ZrTiWSi6 [P2] (-0.75% equibiaxial strain in (001)) was studied in PET-OMAD-S (machine-learned potential), where its strain energy Es equals 1.929 meV per atom and its direction-averaged in-plane stress σip (positive for tension) equals -2.868 GPa.
K2SbNbO6 [P4/mmm] (-1.6% equibiaxial strain in (001)) was studied in GGA-PBEsol, where its strain energy Es equals 10.01 meV per atom and its direction-averaged in-plane stress σip (positive for tension) equals -7.598 GPa.
Within MACE-MPA-0 (machine-learned potential), ordered Mg0.5Zn0.5Sc2Se4 [F-43m] (-1% equibiaxial strain in (001)) is found to have a strain energy Es of 1.041 meV per atom and a direction-averaged in-plane stress σip (positive for tension) of -0.672 GPa.
monoclinic HfO2 [P2_1/c] (-1.5% equibiaxial strain in (001)) was studied in GGA-PBE (remark: doubtful), where its strain energy Es equals 7.031 meV per atom.
ordered InSe0.75S0.25 [P3m1] ((0001) plane strained biaxially by +1.5%, remaining dimensions unchanged) was studied in PBE+D3(BJ), where its strain energy Es equals 2.666 meV per atom and its direction-averaged in-plane stress σip (positive for tension) equals 1.242 GPa.
LaAgZn [P-6m2] (uniaxial strain ε = +1% along [11-20]) was studied in PET-MAD-S 1.6 (machine-learned potential), where its strain energy Es equals 0.256 meV per atom and its longitudinal stress in uniaxial tension (+) or compression (−) equals 0.389 GPa.
Within PET-OMat-S (machine-learned potential), a sheet of BiSbSeTe2 (+0.5% biaxial strain in its plane) is found to have a strain energy Es of 0.331 meV per atom and a mean normal membrane stress (tension positive) of 0.327 N/m.
Within MACE-MPA-0 (machine-learned potential), Nb2C [Pnma] (+1.6% uniaxial strain along [010]) is found to have a strain energy Es of 2.558 meV per atom and a longitudinal stress in uniaxial tension (+) or compression (−) of 3.643 GPa.
Within PET-MAD-S 1.6 (machine-learned potential), In4Sb3I3 [P2/m] (-0.75% equibiaxial strain in (001)) is found to have a strain energy Es of 0.598 meV per atom and a direction-averaged in-plane stress σip (positive for tension) of -0.367 GPa.
Within PET-OMAD-S (machine-learned potential), LiAg3Cl2Br2 [P4mm] (uniaxial strain ε = -1% along [100]) is found to have a strain energy Es of 0.160 meV per atom and a longitudinal stress in uniaxial tension (+) or compression (−) of -0.256 GPa.
Within RPBE+D4, Mg2ZnO3 [P-3m1] (ε = -3.6% along [0001], all other strain components zero) is found to have a strain energy Es of 12.61 meV per atom and a longitudinal stress in uniaxial tension (+) or compression (−) of -11.85 GPa.
Within GGA-PBEsol, ordered Sc0.6Ga0.2Al0.2N [I4mm] (+1.5% equibiaxial strain in (001)) is found to have a strain energy Es of 5.536 meV per atom and a direction-averaged in-plane stress σip (positive for tension) of 5.666 GPa.
Within GGA-PBEsol, ordered Ba0.5Sr0.5TiO3 [P4mm] (uniaxial strain ε = -1.6% along [110]) is found to have a strain energy Es of 3.031 meV per atom and a longitudinal stress in uniaxial tension (+) or compression (−) of -4.688 GPa.
ordered ZnGe0.5Si0.5N2 [P2_1] (+1.5% equibiaxial strain in (100)) was studied in PET-OMat-S (machine-learned potential), where its strain energy Es equals 5.719 meV per atom and its direction-averaged in-plane stress σip (positive for tension) equals 5.353 GPa.
A sheet of Sb2SeTe2 (+1.5% biaxial strain in its plane) was studied in GGA-PBEsol, where its strain energy Es equals 2.956 meV per atom and its mean normal membrane stress (tension positive) equals 1.199 N/m.
Mo5CrN6 [C2/m] (-2% equibiaxial strain in (001)) was studied in SevenNet-0 (machine-learned potential), where its strain energy Es equals 14.06 meV per atom and its direction-averaged in-plane stress σip (positive for tension) equals -11.49 GPa.
ordered NiGe0.25Si0.75 [Pm] (-1% equibiaxial strain in (001)) was studied in MACE-MPA-0 (machine-learned potential), where its strain energy Es equals 1.875 meV per atom and its direction-averaged in-plane stress σip (positive for tension) equals -2.447 GPa.
Within PET-OMat-S (machine-learned potential), a nanosheet of VSe2 (+1% uniaxial strain along the shortest lattice vector) (remark: not the ground state) is found to have a strain energy Es of 0.563 meV per atom and an in-plane uniaxial stress (+ tensile, − compressive) of 0.558 N/m.
CaHoPd2 [Fm-3m] (-1.5% equibiaxial strain in (001)) was studied in PET-OMat-S (machine-learned potential) (remark: not the ground state), where its strain energy Es equals 3.515 meV per atom and its direction-averaged in-plane stress σip (positive for tension) equals -1.739 GPa.
Within GGA-PBE, Ba3Ti2SnO9 [Cmmm] (ε = +2.4% along [100], all other strain components zero) is found to have a strain energy Es of 6.688 meV per atom and a longitudinal stress in uniaxial tension (+) or compression (−) of 6.465 GPa.
Within PET-OMAD-S (machine-learned potential), ordered CdSe0.5Te0.5 [R3m] ((0001) plane strained biaxially by +2%, remaining dimensions unchanged) is found to have a strain energy Es of 7.586 meV per atom and a direction-averaged in-plane stress σip (positive for tension) of 1.877 GPa.
A nanosheet of GeBiSbTe4 (+4% in-plane uniaxial strain perpendicular to the shortest lattice vector) was studied in PET-MAD-S 1.6 (machine-learned potential), where its strain energy Es equals 7.739 meV per atom and its in-plane uniaxial stress (+ tensile, − compressive) equals 2.690 N/m.
Within GGA-PBEsol, ordered In0.5Ga0.5P0.5As0.5 [P3m1] (-1.2% equibiaxial strain in (0001)) is found to have a strain energy Es of 3.128 meV per atom and a direction-averaged in-plane stress σip (positive for tension) of -1.718 GPa.
Within PET-OMat-S (machine-learned potential), ordered Sc0.6In0.2Al0.2N [Imm2] ((001) plane strained biaxially by +1.5%, remaining dimensions unchanged) is found to have a strain energy Es of 7.409 meV per atom and a direction-averaged in-plane stress σip (positive for tension) of 6.752 GPa.
Within PET-OMat-S (machine-learned potential), Ir3Co7 [P3m1] (+1% equibiaxial strain in (0001)) is found to have a strain energy Es of 3.298 meV per atom and a direction-averaged in-plane stress σip (positive for tension) of 4.291 GPa.
CoAg [P-6m2] (-1% biaxial strain in the (11-20) plane) was studied in GGA-PBEsol (remark: doubtful), where its strain energy Es equals 2.227 meV per atom.
Cd7S3Se2Te2 [Imm2] ((010) plane strained biaxially by +1%, remaining dimensions unchanged) was studied in Stillinger-Weber (force field), where its strain energy Es equals 2.134 meV per atom and its direction-averaged in-plane stress σip (positive for tension) equals 1.199 GPa.
Ga3P2As [P3m1] (uniaxial strain ε = +0.75% along [0001]) was studied in PET-OMat-S (machine-learned potential), where its strain energy Es equals 0.531 meV per atom and its longitudinal stress in uniaxial tension (+) or compression (−) equals 1.034 GPa.
ordered AgIn0.5Ga0.5S2 [I-4] (ε = -2.4% along [001], all other strain components zero) was studied in PET-OMat-S (machine-learned potential), where its strain energy Es equals 2.837 meV per atom and its longitudinal stress in uniaxial tension (+) or compression (−) equals -1.618 GPa.
Within SevenNet-l3i5 (machine-learned potential), ordered Ge0.75Sn0.25 [R3m] (ε = +3% along [11-20], all other strain components zero) is found to have a strain energy Es of 5.606 meV per atom and a longitudinal stress in uniaxial tension (+) or compression (−) of 2.215 GPa.
Within PET-OMat-S (machine-learned potential), LiLa2RuO6 [P21/c] (+1.5% biaxial strain in the (100) plane, other dimensions held) (remark: not the ground state) is found to have a strain energy Es of 3.938 meV per atom and a direction-averaged in-plane stress σip (positive for tension) of 3.227 GPa.
Within PET-MAD-S 1.6 (machine-learned potential), Tl2MgZnH6 [Fm-3m] (+0.8% biaxial strain in the (110) plane) is found to have a strain energy Es of 0.508 meV per atom and a direction-averaged in-plane stress σip (positive for tension) of 0.797 GPa.